Simulation summary

Within HSE06, a slab model of the (100) surface of AlMn (slab thickness of about 8 Å, indexed in the ordered cell, Al atoms nearest the surface replaced with In) (remark: doubtful) is found to have a work function φ of 4.41 eV.
A 2D slab of Sn₂Se₃ (P3̄m1) (2-layer stack) was studied in rVV10, where its work function φ equals 5.31 eV.
Within vdW-DF3-opt2, the (101̄0) surface of Al₃PdCa₂ (P6₃/mmc) (t_film = 4.8 Å) is found to have a work function φ of 3.33 eV.
The (101̄0) surface of Rh₃La₂Ge (P6₃/mmc) (t_film = 14.6 Å) was studied in HISS, where its work function φ equals 2.88 eV.
The (100) surface of Sn₃Au₃K (Pmmn) (t_film = 9.3 Å) was studied in PBEsol, where its work function φ equals 3.92 eV.
The (110) surface of GaInLa₂ (Fm3̄m) (t_film = 16.2 Å) was studied in PBEsol, where its work function φ equals 2.94 eV.
The (10-10) surface of Zr8NO2 (P-3m1) (11.7 Å film) was studied in r2SCAN+D3(BJ), where its work function φ equals 3.13 eV.
Within PBEsol, a slab model of the (112̄0) surface of TiTaSi₂ (approximately 7 Å thick, {110} in cubic notation, with germanium replacing the outermost silicon) is found to have a work function φ of 4.60 eV.
The (100) surface of Pd₈Rh (I4/mmm) (t_film = 8.2 Å) was studied in HSE06, where its work function φ equals 4.73 eV.
The (001) surface of Bi₅Se₈ (F4̄3m) (t_film = 17.9 Å) was studied in HSE06, where its work function φ equals 5.38 eV.
The (0001) surface of CaIn2Bi2 (P63/mmc) (9.2 Å film) was studied in PBEsol, where its work function φ equals 3.98 eV.
A (001) film of Rh2Ni3 (about 13 Å thick ({110} on the underlying cubic axes), with Co for the outermost Ni) was studied in PBEsol, where its work function φ equals 4.50 eV.
The (112̄0) surface of Hf₂PSe (R3m) (t_film = 7.2 Å) was studied in LDA, where its work function φ equals 4.19 eV.
The (010) surface of Ca3Pd2Au (Cmmm) (14.8 Å film) was studied in MS-B86bl, where its work function φ equals 2.58 eV.
Within vdW-DF, the (001) surface of NbTaC₂ (I4₁/amd) (t_film = 6.7 Å) is found to have a work function φ of 3.39 eV.
Within N12, a slab model of the (101) surface of ZnAg₄Ca₅ (approximately 7 Å thick, {510} in cubic notation, with copper replacing the outermost silver) is found to have a work function φ of 2.98 eV.
Within HSE06, the (100) surface of FeRuLaP₂ (I4̄m2) (t_film = 7.8 Å) is found to have a work function φ of 4.19 eV.
Within SCAN+rVV10, the (110) surface of SnGaIrCa (Cmc2₁) (t_film = 11.8 Å) is found to have a work function φ of 4.53 eV.
Within HISS, the (112̄0) surface of Ni₂Y₂Se (R3̄m) (t_film = 7.8 Å) (remark: doubtful) is found to have a work function φ of 3.29 eV.
Within vdW-DF3-opt1, the (001) surface of Ir₈W (I4/mmm) (t_film = 5.8 Å) is found to have a work function φ of 5.49 eV.
Within PBEsol, the (001) surface of tetragonal CsO2 (I4/mmm) (14.3 Å film) is found to have a work function φ of 4.09 eV.
Within TASK, the (110) surface of Nb2MoZn (P4/mmm) (9.2 Å film) is found to have a work function φ of 4.36 eV.
The (110) surface of Sc2AsSb (P4/mmm) (14.0 Å film) was studied in rMS-RPBEl, where its work function φ equals 4.18 eV.
The (112̄0) surface of Sc₃S₂ (R3̄m) (t_film = 7.1 Å) was studied in r2SCAN, where its work function φ equals 3.06 eV.